First-principles data

When an individual H atom on the (111) surface of Ir is calculated with r2SCAN+rVV10, the minimum adatom–Ir distance at the TS of the lowest-barrier hop is 1.64 angstrom, the transition-state height above the clean surface's topmost atom, for the lowest-barrier hop is 1.37 angstrom, the net Bader charge at the saddle point of the lowest-energy hopping path is -0.08 e and the absolute Hirshfeld spin moment of the adatom at the saddle point of the easiest hop is 0.00 μ_B. We ran r2SCAN+rVV10 on a single W adatom on one layer of pseudomorphic Ir on Ru(0001) (remark: the added element's arrangement is assumed) and found that its minimum adatom–Ir distance at the TS of the lowest-barrier hop is 2.29 angstrom, its transition-state height above the clean surface's topmost atom, for the lowest-barrier hop is 1.75 angstrom, its net Bader charge at the saddle point of the lowest-energy hopping path is 0.81 e and its absolute Hirshfeld spin moment of the adatom at the saddle point of the easiest hop is 0.00 μ_B. When a single Cu adatom on two layers of pseudomorphic Ir on Rh(111) is calculated with DFT (PBEsol) (remark: the added element's arrangement is assumed), the minimum adatom–Ir distance at the TS of the lowest-barrier hop is 2.42 angstrom, the transition-state height above the clean surface's topmost atom, for the lowest-barrier hop is 1.98 angstrom, the net Bader charge at the saddle point of the lowest-energy hopping path is 0.27 e and the absolute Hirshfeld spin moment of the adatom at the saddle point of the easiest hop is 0.00 μ_B.